First-principles data

Compound; Space group; System; Functional; Remark; Result
pristine W(110); -; reaction Al(iBu)3 → Al(iBu)2* + iBu* (Al(iBu)3 = triisobutylaluminium), 1.48 nm² cell; r2SCAN+rVV10; -; "dTS(Al–C) of the bond cleaved in the reaction 2.49 Å; minimum possible magnitude of the transition state's imaginary frequency 62 cm^-1"
amorphous Ga2O3; -; "O atom (bonded to 3 Ga; 3.78 Å from the defect) at an O vacancy holding one H (charge -1; as H on metal; the missing O was bonded to 3 Ga; nearest metals Ga at 1.3 Å, Ga at 1.6 Å, Ga at 2.6 Å, Ga at 3.5 Å and Ga at 3.5 Å)"; LAK on r2SCAN geometries; "such values missed their lab check; a learned potential made the glass; metals trap two of the electrons, and in HSE06 such forms are almost never as stable as charge +1"; electric quadrupole coupling constant C_Q of the O-17 nucleus 4.62 MHz
amorphous InGaZnO4 (cooled at 270 K/ps); -; "Ga atom (bonded to 4 O; 3.24 Å from the defect) at an O vacancy holding two H (charge +2; as one H on metal and a hydroxyl; the missing O was bonded to 2 In and 2 Ga; nearest metals Ga at 1.8 Å, In at 2.0 Å, Ga at 2.4 Å, In at 2.6 Å and In at 3.7 Å)"; DFT (r2SCAN); "not checked against measurements; a learned potential made the glass; without the cell's charged background, about 0.2 eV higher per unit of positive charge; with the core hole its sign may differ"; "initial-state gallium 1s core-electron binding energy minus its mean value in the film without defects -0.28 eV; initial-state Ga 1s core-level binding energy shift relative to the same atom in the defect-free structure 0.13 eV"
Si(111), with one F on each top Si atom; -; "etch step (*Si)SiF3 + HCl(g) → *SiH + SiClF3(g) (HCl breaking the last Si-Si back bond; once the site has reacted with 2 F2), 1.15 nm² cell"; r2SCAN+rVV10; "an adsorbed atom starts beneath the surface; may include the relief of strain in an etched pit; other bonds change too; the product probably lies well above its usual form"; vibrational zero-point energy of the separated products relative to that of the separated reactants 0.06 eV
one Fe atom on a free-standing trigonal-prismatic (1H) WSe₂ monolayer missing two adjacent Se atoms from its upper face; -; where it lands from below; r2SCAN+rVV10; this method missed its lab check; z − z_mid, with z_mid the mid-plane of the sheet -2.63 Å
HF₂⁻ attack with Si–N bond breaking at the Si(OH)₂-NH site of a Si(OH)₂NH(SiH₂NH)₂ ring cluster representing silicon nitride in aqueous medium; -; 3 further explicit waters, etchant at 1 mol/L, associative path; ωB97M-V/SMD//B3LYP-D4; "this method missed its lab check; ωB97M-V's Si-N barriers are far below those from measured etch rates"; "gas-phase electronic contribution to ΔG‡ at 25 °C -70.6 kJ/mol; continuum solvation contribution to the Gibbs energy of activation at 25 °C 49.6 kJ/mol; zero-point component ΔE_ZPE of the Gibbs activation energy at 25 °C 20.6 kJ/mol; thermal enthalpy part of the Gibbs energy barrier at 25 °C -2.5 kJ/mol; contribution of the entropy of activation to ΔG‡ at 25 °C (−TΔS‡) 60.5 kJ/mol"
AlMe3 adsorbed on 4H-SiC(0001), with one H on each top Si atom; -; coverage 1.02 per nm², intact; ωB97M-V//r2SCAN+rVV10; not checked against measurements; energy of adsorption from one-half of an isolated hexamethyldialuminum molecule 0.03 eV
the gas-phase dissociative electron attachment e⁻ + RuBr4 → RuBr3⁻ + Br; -; -; B2GP-PLYP-D3(BJ)//ωB97X-D3(BJ); not checked against measurements; minimum energy thermochemically required for the reaction at 0 K -1.23 eV
aluminum; Fm3̄m; free-standing (100) slab, 1.79 nm thick,, 9 atomic layers; RPBE on rescaled r2SCAN geometries; -; electronic density of states at the Fermi energy, N(EF) 0.429 states/(eV atom)
the reaction Zn(C2H5)2* + MoF6* → Zn(C2H5)2F* + MoF5* on Mo(110); -; -; harmonic transition-state theory on rev-vdW-DF2; "this method missed its lab check on barriers; an adsorbed state has a lower form, perhaps behind a barrier; the path may rise further; only an estimate, as no saddle converged; further bonds break past the saddle"; "200 °C forward rate constant per site at unit coverages, log10(k/s⁻¹) 10.9; 300 °C forward rate constant per site at unit coverages, log10(k/s⁻¹) 11.2; 400 °C forward rate constant per site at unit coverages, log10(k/s⁻¹) 11.3"
second activated complex formed as HF splits the silicon–oxygen bond of Si(OSiH₃)(OH)₂-OSiH₃ (a cluster mimicking SiO₂) in aqueous solution; -; "no further explicit waters, etchant at 1 mol/L, associative path; at this point: Si-O breaks and H transfer"; ωB97M-V/SMD//B3LYP-D4; -; "Si(central)–O(leaving) Wiberg index 0.40; IAO charge on the central Si atom 1.96 e; partial charge on the leaving oxygen from intrinsic atomic orbital analysis -0.96 e"
wurtzite AlN; P63mc; interstitial Ag, in the lowest form on its migration path; DFT (r2SCAN); not checked against measurements; "lowest principal value of the force dipole tensor at defect charge q = +1, Fermi level at the top of the valence band (positive when it dilates the crystal) 17.1 eV; middle principal elastic dipole moment at charge +1, Fermi level at VBM (sign convention: positive expands the crystal) 18.7 eV; highest principal component of the elastic dipole tensor, P_max (charge state +1, Fermi level at the valence band maximum, positive for expansion of the host) 32.1 eV"
am-Al₂O₃ with a surface F concentration of 7.2 at./nm²; -; "surface Al atom (bonded to 2 F and O, and to 2 F of the adsorbate; 0.9 Å below the adsorbate-free surface's top heavy atom) beside reacted NF3 (split into NO (with O from the slab, with no bond to the surface) and 3 × F (on Al)), coverage 0.90 per nm²"; r2SCAN ΔSCF on r2SCAN+rVV10 geometries; "its lab check passed, but had no case like this; one small patch, and a learned potential made the glass; the surface is metastable, as it has a lower form; its calibration, in a metal, may not carry over; other products may be lower"; Al 2p3/2 XPS binding energy referred to the vacuum level of the surface before adsorption and calibrated to a single measured peak 82.04 eV
O-precovered Ru(0001) (0.25 ML, hcp sites, 2×2); -; "C atom (in C2H5; bonded to 3 H and C) of reacted RuCpEt(CO)2 (split into C7H5O2Ru (on Ru) and C2H5 (on Ru)), coverage 0.99 per nm²"; r2SCAN ΔSCF on r2SCAN+rVV10 geometries; "its lab check passed, but had no case like this; other products may be lower"; C 1s binding energy (referenced to the Fermi level, calibrated to one measured line) 284.17 eV
Al vacancy on Al-terminated D513 Ni2Al3(10-10); -; ideal cut, lowest-energy termination; RPBE + transition-state theory with r2SCAN vibrations; the same calculation in r2SCAN missed its lab check on pure metals' adatoms; "log10[Dd (cm²/s)] along [010] at T = 300 °C -12.5; log10(δD_s / cm³ s⁻¹) at 100 °C along [010], stoichiometric crystal -34.6; log10(δD_s / cm³ s⁻¹) at 300 °C along [010], stoichiometric crystal -25.6; log10(δD_s / cm³ s⁻¹) at 400 °C along [010], stoichiometric crystal -23.1"
gaseous InBr3(SMe2); -; name: tribromo(dimethyl sulfide)indium; ωB97M-V//ωB97X-D3(BJ); not checked against measurements; "vertical ionization energy 10.09 eV; EA_v 0.31 eV; electron affinity (adiabatic) 1.64 eV; anion VDE 2.70 eV"
Be₁₂Nb; I4/mmm; r2SCAN structure; r2SCAN + spin-orbit coupling; -; "product of bulk resistivity and electron mean free path for current along a, with constant mean free path 20.6 ×10⁻¹⁶ Ω m²; product of bulk resistivity and electron mean free path for current along c, with constant mean free path 11.1 ×10⁻¹⁶ Ω m²; resistivity times electron mean free path (same λ for all states, from the directional mean of the conductivity) 16.0 ×10⁻¹⁶ Ω m²"
one Zr atom on a substrate-free 1T-PtSe₂ single layer with an isolated Se vacancy in the upper atomic plane of Se; -; at the transition state for passing through; r2SCAN+rVV10; the spin state depends on the k-mesh; "Hirshfeld-partitioned spin magnetization on Zr 0.04 μB; total magnetic moment 2 μB"
amorphous In-Ga-Zn oxide (In:Ga:Zn = 1:2:1); -; "Ga atom (bonded to 4 O; 3.08 Å from the defect) at an O vacancy holding one H (charge -1; as H on metal; the missing O was bonded to 1 In, 2 Ga and 1 Zn; nearest metals Ga at 1.6 Å, In at 1.8 Å, Ga at 2.1 Å, Zn at 2.6 Å and Zn at 3.6 Å)"; LAK on r2SCAN geometries; "such values missed their lab check; a learned potential made the glass; metals trap two of the electrons, and in HSE06 such forms are almost never as stable as charge +1"; NQCC C_Q for Ga-71 18.1 MHz
Ni–Cu pair (neutral atoms, isolated); -; lowest electronic state found, relative to the separate atoms; scalar-relativistic MP2; not checked against measurements; "interaction energy at a separation of 0.8 Å 230.7 eV; interaction energy at a separation of 0.9 Å 138.8 eV; interaction energy at a separation of 1 Å 83.13 eV; interaction energy at a separation of 1.1 Å 49.88 eV; interaction energy at a separation of 1.3 Å 18.16 eV; interaction energy at a separation of 1.4 Å 10.64 eV"
a-WO₃ with 4.1 OH/nm² (W native oxide model); -; full inhibitor layer of bis(dimethylamino)dimethylsilane (bound by SiMe2(NMe2)2 + 2 H* → SiC4H13N* + C2H7N), 1.46 nm² cell, 2.0 molecules per nm²; ωB97M-V//r2SCAN+rVV10; "r2SCAN+rVV10 missed its lab check on layers' densities and losses; one patch of a glass that a learned potential made; the first product reacted further"; "mean energy of reaction per molecule -1.43 eV; energy change on re-adsorption of the most loosely bound inhibitor molecule -0.95 eV"
reaction cyclo[CH2CH2CHCHCH]* → CpH* + H* on Ru/Si-terminated CsCl-type RuSi(110); -; -; RPBE//rev-vdW-DF2; not checked against measurements; ΔE_rxn (species adsorbed separately) 0.14 eV
(2×2) phase of fcc-site O on Ir(111) at 1/4 ML coverage; -; "C atom (in C4H10Al; bonded to 2 H, C and Al, and to Ir of the surface) of reacted AlEt3 (split into C4H10Al (on Ir and O) and C2H5 (on O)), coverage 0.98 per nm²"; r2SCAN on r2SCAN+rVV10 geometries; other products may be lower; "ground-state Bader charge of C -0.36 e; Bader charge on core-ionised C, counting the hole's positive charge -1.17 e; change in adsorbate Bader electron population from the ground state to the core-hole state (overestimates electron transfer) 0.67"
amorphous multicomponent oxide with In, Ga and Zn cations in a mole ratio of 2:1:1; -; O atom (bonded to 2 In, 1 Ga and 1 Zn at 1.89 to 2.37 Å), defect-free, quenched sample 5; DFT (r2SCAN); "such values missed their lab check; a learned potential made the glass"; "electric quadrupole coupling constant C_Q of the O-17 nucleus 3.19 MHz; ηQ 0.19"